Calculated properties

Calculations on an N atom (in H6NSi3; bonded to 3 Si) of reacted trisilylamine (split into H6NSi3 (on N and Si) and 3 × H (on Si)) on bare β-Si3N4(0001) (coverage 0.67 per nm²) with HSE06 ΔSCF on r2SCAN+rVV10 geometries (remark: not checked against measurements; the surface is metastable, as it has a lower form; other products may be lower) yield a N 1s binding energy shift relative to N bonded to 3 Si in gas-phase SiH3(NSi2H6) of 0.29 eV.
With HSE06 hybrid DFT, we obtain for Mg on Al's site next to N on O's site in theta-Al2O3 [C2/m] (in its lowest form at each charge) (remark: the pair may not be bound; the supercell may bias an open shell's anisotropy; not checked against measurements) a lowest principal elastic dipole moment at charge -1 and EF = Ev (positive sign: defect expands the lattice) of 6.5 eV, a middle eigenvalue of the elastic dipole tensor, charge state -1, EF at the valence band maximum (positive for lattice expansion) of 9.7 eV and a highest elastic dipole principal value for the defect with charge -1, Fermi level at the top of the valence band (expansion positive) of 13.3 eV.
With HSE06 hybrid DFT, we obtain for iron substituting for gallium paired with tin substituting for gallium (Fe_Ga–Sn_Ga) in GaN (gallium mononitride) (charge 0, spin 2, about Cs symmetry, nucleus: Ga with 4 N at 1.92 to 1.96 Å, 3.26 Å from the atom with the most spin, mean of 2 alike) (remark: the isotropic part lacks core polarization) a principal value of A(⁶⁹Ga) closest to zero of 3.46 MHz, an intermediate-magnitude principal value of the ⁶⁹Ga hyperfine tensor of 4.23 MHz and a ⁶⁹Ga principal hyperfine coupling constant (largest in magnitude) of 5.67 MHz.
Calculations on a C atom (bonded to 3 H and C; one of 2 alike) of intact adsorbed ZnEt2 on ZrO2(-111) (monoclinic, clean surface) (adsorbed at an areal density of 0.75/nm²) with HSE06 ΔSCF on r2SCAN+rVV10 geometries (remark: not checked against measurements) yield a C 1s BE shift relative to C bonded to 3 H and C in isolated gas-phase DEZ of -0.65 eV.
With r2SCAN meta-GGA, we obtain for an extra He atom in amorphous Ru50Ta50 (in one cell, at the most stable site, with nearby atoms Ta 1.96, Ru 2.42, Ru 2.56 Å away, without zero-point energy) (remark: not checked against measurements; a site's energy may be too low, if the glass itself settled; a learned potential made the glass) a solution energy at the most stable site per atom, from He gas of 2.81 eV.
With RPBE on r2SCAN geometries, we obtain for Y_Ni substitutional defect in amorphous Ni60Nb40 (mean across local environments, one per site) (remark: not checked against measurements; a learned potential made the glass; only 2 sites gave a value) a substitutional formation energy referenced to bulk Y and bulk Ni of 1.79 eV.
With LAK on r2SCAN geometries, we obtain for the metal atom (of those within 4 Å) whose 1s level changes most at interstitial H (charge +1) in a-In-Zn-O (cation ratio In:Zn = 1:3) (remark: such values missed their lab check, which had only other elements; a learned potential made the glass; some sites include a lasting rearrangement of the glass) a mean absolute ¹¹⁵In NQCC (C_Q) for 6 sites occupied by In of 202 MHz, an unsigned quadrupolar coupling C_Q of the ¹¹⁵In nucleus, lowest value among 6 sites where the species is In of 35 MHz, a ¹¹⁵In nuclear quadrupole coupling constant C_Q (absolute value, maximum over 6 indium sites) of 291 MHz, a 1σ scatter of absolute ¹¹⁵In C_Q values over 6 sites occupied by In of 91 MHz, a ¹¹⁵In NMR quadrupolar coupling magnitude abs(C_Q), averaged over the 3 sites with 5 In–O bonds each of 226 MHz and a ¹¹⁵In NMR quadrupolar coupling magnitude abs(C_Q), averaged over the 3 sites with 6 In–O bonds each of 177 MHz.
With r2SCAN meta-GGA, we obtain for a Ga atom (with a share of the trapped electrons; neighbours O at 1.89, 2.02, 2.10 and 2.10 Å; nearest metal Ga at 2.54 Å; 1.51 Å from the defect) at an O vacancy holding one H (charge -1; as H on metal; the missing O was bonded to 3 Ga; nearest metals Ga at 1.4 Å, Ga at 1.5 Å, Ga at 2.6 Å, Ga at 2.8 Å and Ga at 3.4 Å) in Ga2O3 in the amorphous phase (remark: such values missed their lab check; a learned potential made the glass; the structure isn't a minimum in HSE06; metals trap two of the electrons) a C_Q(⁷¹Ga) of -20.7 MHz and an electric field gradient asymmetry parameter of 0.44.
Calculations on a surface Si atom (bonded to 6 Ni, and to Nb of the adsorbate; 1.5 Å below the adsorbate-free surface's top heavy atom) beside reacted NbCl5 (split into Cl3Nb (on Ni and Si), Cl (on Si) and Cl (on Ni and Si)) on clean NiSi(010) (Pnma setting, b the shortest axis) (adsorbed at an areal density of 0.89/nm²) with PBEsol ΔSCF on r2SCAN+rVV10 geometries (remark: its lab check passed, but had no case like this; the thin slab distorts; the surface is metastable, as it has a lower form; other products may be lower) yield a Si 2p3/2 binding energy (referenced to the Fermi level, calibrated to one measured line) of 99.50 eV and a Si 2p3/2 chemical shift referenced to the substrate's own Si 2p3/2 line of -0.27 eV.
With rev-vdW-DF2//r2SCAN+rVV10, we obtain for the reaction Zr(N2H4)2* + 4 F* → Zr vacancy + ZrF4(N2H4)2(g) at a top Zr atom (originally bonded to 6 F; already out on the surface, 6.4 Å from its lattice site) on m-ZrO2(-111) fluorinated to 18.0 F per nm² (rebuilt surface, 1.33 nm² simulation cell) (remark: not checked against measurements; includes a rearrangement of the surface; the surface has many rebuilt forms, and lower ones may exist; the surface is metastable, as it has a lower form) a desorption energy (E_des) of the etch product of 2.99 eV.
With r2SCAN molecular dynamics, we obtain for the recoil ejection of H from the surface of silicon (100) (clean p(2×2) asymmetric-dimer starting surface, HF uptake 3.4 nm⁻²) (3.698 eV H recoil perpendicular to and away from the surface, site 0.08 Å below the outermost atom, 1 H–Si surface bond, cell area 1.18 nm², 0 K, one run) a m(H) within the atomic spheres at t = 2.14 fs of 0.00 μ_B, a m(H) within the atomic spheres at t = 4.97 fs of 0.00 μ_B, a m(H) within the atomic spheres at t = 9.25 fs of 0.33 μ_B and a m(H) within the atomic spheres at t = 15.4 fs of 0.36 μ_B.
Calculations on Mn on Mg's site in MgO [Fm-3m] (net spin 4 μB at charge +1 and 5 μB at charge 0) with DD-r2SCAN yield a (0/1+) donor level above the valence band of 3.38 eV and a (0/1+) donor level below the conduction band of 5.24 eV.
Calculations on boron substituting for beryllium (B_Be) in bromellite (beryllium monoxide) (spin magnetic moments of 0 and 1 μB in charge states -3 and -4, respectively, metastable in charge state -4) with r2SCAN meta-GGA (remark: the same atoms are lower as another defect; an unsure charge correction) yield a ΔQ (-3/-4) of 2.77 amu^½ Å and a maximum displacement of any atom between the q = -3 and q = -4 geometries of 0.66 Å.
With harmonic transition-state theory on RPBE//rev-vdW-DF2, we obtain for Pt(PF3)2* → Pt(PF3)* + PF3* on Pt(111) (remark: the barrier may be far too high, as the top wasn't joined to the reactant; no saddle, as the path falls straight to the products) a log10(kf/s⁻¹) at 200 °C of 6.3, a log10(kf/s⁻¹) at 300 °C of 7.3, a log10(kf/s⁻¹) at 400 °C of 8.0 and a log10 of the reverse rate constant in s⁻¹ at 300 °C, per site at unit coverages of 7.2.
Calculations on the gas-phase dissociation YEt2(NH2) → YEt2 + NH2 with r2SCAN-D4//ωB97X-D3(BJ) (remark: not checked against measurements) yield a bond dissociation energy (BDE) at 0 K of 4.08 eV.
With rev-vdW-DF2, we obtain for an ordered monolayer of the carboxylic acid C12H22O2 (R-COOH → RCOO* + H*, R = undec-10-enyl, H* on a surface anion) on clean rutile TiO2 (110) surface (2.61 × 10¹⁴ molecules/cm², 1 per cell) (remark: sensitive to the slab's thickness) a no. of gauche bonds in tails of 0 per cell, an average number of bonds formed with the substrate of 2 per molecule and an avg. bond length, adsorbate O to substrate Ti of 2.08 Å.
With rev-vdW-DF2, we obtain for NO adsorbed on Si-terminated CoSi2(111) precovered with 5.4 N per nm² (in-plane cell area 1.12 nm²) (remark: this method missed its lab check on clean surfaces; the surface itself rearranges; the layer rearranges into a higher form than its reference, and a lower one may exist; the layer has a lower arrangement that the search missed; may include a further rebuilding of the surface; the layer is metastable) a surface binding energy of the adsorbate, Eb (negative if bound) of -2.47 eV.
With r2SCAN meta-GGA, we obtain for magnesium substituting for aluminum paired with nitrogen substituting for oxygen (Mg_Al–N_O) in rhombohedral perovskite lanthanum aluminium oxide (minimum-energy configuration at every charge state) (remark: rough, as the host's stress is far from linear; not checked against measurements) an Ω_rel for q = +2 with EF at the valence-band maximum of 17.8 Å^3, a V_rel (q = +2, EF = CBM) of 16.0 Å^3, a sensitivity of the defect formation energy to biaxial tensile strain in the (001) plane, charge state +2, electron chemical potential at the VBM of -422 meV/%, a strain sensitivity of the defect formation energy under [100] uniaxial tensile stress, signed minimum over orientations (q = +2, Fermi level at VBM) of -140 meV/% and a maximum strain derivative of the defect formation energy over orientations, uniaxial tension along [100], charge state +2, Fermi level at the VBM of -40 meV/%.
With r2SCAN meta-GGA, we obtain for an In atom (bonded to 6 O at 2.09 to 2.36 Å) in non-crystalline In–Ga–Zn oxide with [In]:[Ga]:[Zn] = 3:2:1 (quenched sample no. 4, free of defects) (remark: such values missed their lab check, which had only other elements; a learned potential made the glass) a QCC C_Q for In-115 of 318 MHz and an electric field gradient asymmetry parameter of 0.48.
Calculations on Be-substituted InAlP2 (P-4m2, 6.25% of In atoms replaced, dopant density 6.8×10²⁰ cm⁻³) (ordered alloy supercell, periodic charge-neutral doping, pristine r2SCAN lattice constants, SOC not included) with TASK on r2SCAN geometries (remark: the same calculation in HSE06 missed its lab check) yield a c-axis optical mass m*_opt (undoped host, rigid bands, same hole concentration) of 0.723 m0 and a rigid-band basal-plane (⊥ c) hole optical mass of the dopant-free host at the same carrier concentration of 0.613 m0.
With r2SCAN+rVV10, we obtain for wurtzite-type ZnO with calcium substituted on 25% of the cation sites ((0001) epitaxial film, +2% biaxial strain, alloy modeled by one Zn36Ca12O48 SQS) a ρ of 4.823 g/cm^3, an effective polar phonon frequency normal to the c axis of 380 1/cm and an effective polar phonon frequency along c of 314 1/cm.
Calculations on the etch step *Ni + *Cl → NiCl(g) (the Ni is an adatom, and takes Cl from the terrace) on (111) surface of nickel carrying 1.2 Cl per nm² on the terrace (surface area of 0.83 nm² per cell) with r2SCAN+rVV10 (remark: the open-shell product is less sure) yield a zero-point correction to the reaction energy to the separated products of -0.04 eV.
With PBEsol on rescaled r2SCAN geometries, we obtain for Ar at a vacancy trap on the Ti sublattice of orthorhombic TiSi2 (titanium disilicide) [Cmcm, #63] (Ar with 10 Si and 2 Ti neighbors) (remark: not checked against measurements; the lowest interstitial has a host atom off its site, which may take a high barrier to reach; the small cell strains the interstitial, raising its energy) a ZPE-uncorrected E_bind(Ar_i–vacancy) with attraction taken as positive of 4.60 eV and an Ar–vacancy binding energy (relative to interstitial Ar, positive for attraction, with r2SCAN ZPE correction) of 4.60 eV.
With HSE06 hybrid DFT, we obtain for Hf on N's site in free-standing monolayer h-BN (remark: the same atoms are lower as another defect; the conduction band edge is a weakly bound state; such values missed their lab check) a (0/1+) donor level below the conduction band of 4.28 eV and a (1-/0) acceptor level below the conduction band of 1.73 eV.